Computed values

SrCaSn2O6 in Fm-3m by MACE-MPA-0 (machine-learned potential) -> formation energy from the elements -2.3 eV/atom
BiSb3Se2Te4 in Cm by PBE+D3(BJ) -> formation energy from the elements -0.2 eV/atom
InGa2Al3As5P in Cm by PBEsol -> formation energy from the elements -0.4 eV/atom
NaLiTaNbO6 in C2 by r²SCAN (remark: doubtful: it includes the strain energy of another functional's geometry) -> formation energy from the elements -2.8 eV/atom
Ba2SrZrSn2O9 in P3m1 by PBE -> formation energy from the elements -2.6 eV/atom
ordered SnS1.25Se0.75 in R3m by LDA -> formation energy from the elements -0.5 eV/atom
RhCo2Ni2 in Immm by PBEsol -> formation energy from the elements 0.0 eV/atom
FeCoP in P-62m by PET-OMat-S (machine-learned potential) -> formation energy from the elements -0.5 eV/atom
CdFeO2 in I4122 by r²SCAN (remark: doubtful) -> formation energy from the elements -1.2 eV/atom
In2GaAl2P5 in R3m by LAK (remark: doubtful: it includes the strain energy of another functional's geometry) -> formation energy from the elements -0.6 eV/atom
MoReS4 in Cm by PET-OMat-S (machine-learned potential) (remark: doubtful: it includes the strain energy of another functional's geometry) -> formation energy from the elements -0.6 eV/atom
LiC6 in P6/mmm by SevenNet-0 (machine-learned potential) -> formation energy from the elements -0.1 eV/atom
Sc2Ga2SiO8 in C2/m by r²SCAN (remark: doubtful: it includes the strain energy of another functional's geometry) -> formation energy from the elements -2.8 eV/atom
phenacite-type germanium nitride by r²SCAN (remark: doubtful) -> formation energy from the elements -0.2 eV/atom; vs measured: Ge3N4 (phase not stated): formation enthalpy -15.1 kcal/mol, or -0.0935 eV/atom (298 K)
AlInB4N6 in Cm by PBEsol (remark: doubtful: it includes the strain energy of another functional's geometry) -> formation energy from the elements -1.1 eV/atom
Bi2Sb2Te3Se3 in Pm by PBE+D3(BJ) -> formation energy from the elements -0.2 eV/atom